Compound & Symmetry & Method & Enthalpy of mixing ΔH_mix from the Pca21 end members HfO₂ and ZrO₂ [meV/atom] \\
\hline
ordered Hf₀.₅Zr₀.₅O₂ & Pc & PBEsol & 0.372 \\